DFT results

formula	symmetry	case	measured	functional	result
theta-Al2O3(001) surface	-	film thickness 16.3 Å	Al2O3 (phase not stated): mean surface energy = 0.905 J/m² (face)	SevenNet-l3i5+D3(BJ) (machine-learned potential)	surface energy 1.79 J/m²
Ga2AlP2As(100) surface	I-4m2, tetragonal	film thickness 5.9 Å	-	DFT-PBEsol	electron affinity 5.09 eV